Computed values

r2SCAN+rVV10 run on Be1 Te4 Zn3 (I-42m, tetragonal), (110) face, ZnBeTe2 termination above Te and, on the other side, Te termination above 2 Zn finished: mean surface energy = 0.47 J/m², empty surface states below conduction bottom = 0.17 eV, mean tensile surface stress averaged over directions = 0.3 N/m
HSE06 run on 2H-MoS2 (P63/mmc), O on S's site next to Ta on Mo's site (remark: shallow levels aren't counted) finished: only stable charge = -1 e
r²SCAN run on Ag2 Ca1 Ge1 S4 (I-42m, tetragonal), (100) face, 2 S termination above CaAg2Ge finished: tensile surface stress averaged over directions = 1.4 N/m
r²SCAN run on ThSi2-type YSi2 (I41/amd), dilute Sn solute (remark: it replaces Si; with a chemical potential of 0.0 eV for the replaced atom) finished: heat of solution from its element = 1.07 eV
r²SCAN run on C1 La3 Tl1 (Pm-3m, cubic), (110) face, half a layer of La termination above LaTlC finished: outer atoms move out from slab middle (La) = -0.51 Å
r2SCAN with HSE06 band edges run on baghdadite (Ca3ZrSi2O9), La incorporated on the Ca sublattice (LaCa), Wyckoff position 4e (0.12, 0.17, 0.09), at the chemical potential limit most favorable to the defect finished: formation energy with Fermi level at valence band top (charge +1) = -3.96 eV, formation energy with Fermi level at valence band top (charge 0) = 1.48 eV, formation energy with Fermi level at valence band top (charge -1) = 7.18 eV, formation energy with Fermi level at valence band top (charge -2) = 13.32 eV, formation energy with Fermi level at valence band top (charge -3) = 19.94 eV
PBE0 run on Hf1 O4 Zr1 (Pc, monoclinic), Y incorporated on the Hf sublattice neighboring Al incorporated on the Hf sublattice (YHf–AlHf), ordered alloy finished: binding energy (positive if they attract) (Al_Hf(-1) + Y_Hf(-1) → Al_Hf–Y_Hf(-2)) = -0.02 eV
r²SCAN run on HfCoP (Pnma), (210) surface, ending in P over Hf finished: tensile surface stress averaged over directions = 2.2 N/m
r2SCAN with HSE06 band edges run on As2 Ca1 Mg2 (P-3m1, trigonal), O incorporated on the As sublattice (OAs) finished: unpaired electrons (charge +1) = 0.00, unpaired electrons (charge 0) = 1, unpaired electrons (charge -1) = 0.00
r2SCAN+rVV10 with HSE06 band edges run on La2S3 (Pnma), Hf on La's site, site 4c at 0.26 0.25 0.96, in the growth that favours it most finished: formation energy with Fermi level at valence band top (charge +1) = -1.22 eV, formation energy with Fermi level at valence band top (charge 0) = 0.49 eV
r2SCAN+rVV10 with HSE06 band edges run on CuAu-ordered Ga2SbAs (P-4m2, tetragonal), As-on-Ga antisite (AsGa), at the chemical potential limit most favorable to the defect (remark: further charges may be stable) finished: formation energy with Fermi level in mid gap = 1.82 eV
r2SCAN+rVV10 with HSE06 band edges run on kawazulite (Bi2Te2Se), native Se interstitial (Se_i), at the chemical potential limit most favorable to the defect (remark: further charges may be stable) finished: formation energy with Fermi level in mid gap = 1.63 eV
r²SCAN run on Co4 Mn3 Si1 (I4/mmm, tetragonal), (101) face, half a layer of Mn termination above Co, Mn, Co and Si finished: tensile surface stress averaged over directions = 0.5 N/m
HSE06 run on Na4MgTeO6 (C2), interstitial O finished: transition level above valence band (+1/0) = 1.40 eV, transition level below conduction band (+1/0) = 3.20 eV
r2SCAN with HSE06 band edges run on Ag1 As1 O5 Sn1 (C2/c, monoclinic), Sr incorporated on the Ag sublattice (SrAg), in equilibrium with the host's decomposition products finished: formation energy with Fermi level in mid gap = 0.54 eV
r²SCAN run on C1 Hf2 (Fd-3m, cubic), dilute Cr solute (remark: it replaces Hf) finished: heat of solution at saturation = 2.00 eV, change of volume = -5.4 Å³ per solute atom, solute moment = 2.3 μB